| Crystal | System | Functional | Remark | Result |
|---|---|---|---|---|
| Pt substituting for Mo at the MoSi₂(110)/Si(111) interface | 1.95×10¹⁴ per cm² | HSE06 hybrid DFT | another sort of site lies lower; a nearly equal site gives another shift; this method puts another site lower; a lone dopant may differ; an idealized interface; the same calculation in r2SCAN failed its lab check | shift of the electron barrier (doped less clean) -0.11 eV |
| Pnma YScO3(001) on R-3m CaCN2(11-20) | - | r²SCAN+rVV10 with HSE06 band edges | - | valence offset (film less substrate) -0.48 eV; conduction offset (film less substrate) 0.97 eV |
| interface between largely disordered YZr and Al₂O₃, with 2 O/nm² at the interface | - | r2SCAN meta-GGA | a learned potential made the glass; this method failed its lab check | effective work function 3.347 eV |
| cubic SrTiO₃(100) contacted by orthorhombic V₃B₄(001) | - | r²SCAN+rVV10 with HSE06 band edges | this method failed a lab check: a barrier's change between two metals on one substrate | electron barrier 0.25 eV; hole barrier 3.09 eV |